Formula, Symmetry, System, Functional, Remark, Calculated band gap E_g [eV]
Ir2Co5, R-3m, "(11-20) surface, 3.9 Å film", optB88-vdW, -, 0.0
NH4At (110), P-43m, 6.2 Å thick, SG4, -, 2.6
NbTa3P4, Imm2, -, r2SCAN+SOC, -, 0.0
Co3Fe, R-3m, -, GGA-PBEsol, -, 0.0
Sn2ZrTiO6, I4mm, -, GW (G₀W₀@PBE), -, 2.1
Ag3O, P-31m, -, GGA-PBEsol, -, 0.0
NiFeHfSi2 (100), I-4m2, 7.4 Å thick, HSE, -, 0.0
Fe4YAs2 (100), P42/mnm, 10.7 Å thick, PBEsol+DMFT, -, 0.0
BaMg2Bi2, I4/mmm, "(101) surface, 8.8 Å film", HISS, -, 1.4
MgCa3O4, Cmmm, -, HSE, -, 5.6
ZrBaN2, -, "film with its surfaces parallel to the (100) planes, thickness ≈ 10 Å, Ca substituted for the outermost Ba", sX-LDA, -, 1.8
black orthorhombic PbCsI3 (010), -, 9.5 Å thick, HSE, -, 3.6
Ni3Co3Fe (10-10), P63/m, 11.3 Å thick, GGA-PBEsol, -, 0.0
W2S2SeTe, Cm, -, N12-SX, -, 1.4
TaZr3S8, R-3m, "two-dimensional crystal, layer count 1", HSE06+D3(BJ), -, 0.0
LaIr2B2C, I4/mmm, "(100) surface, 9.6 Å film", v2-sregTM, -, 0.0
SrHOI, Pnma, "(010) surface, 8.4 Å film", r2SCAN+D3(BJ), -, 4.1
Co4Ir3, Imm2, -, HSE, not the ground state, 0.0
SnPdAg2F8 (110), P-1, 3.7 Å thick, HSE, -, 3.3
In2Pt, -, "film with its surfaces parallel to the (101) planes, thickness ≈ 11 Å, Cd substituted for the outermost In", HSE, -, 0.0
Zn6CuPtBa2 (10-10), R-3m, 7.6 Å thick, GGA-PBEsol, -, 0.0
WCu2Se4, P-42m, -, DD-RSH-CAM, -, 1.9
Mo5Ti3 (010), C2/m, 6.7 Å thick, HSE, -, 0.0
V2FeS4, C2/m, -, TM, -, 0.0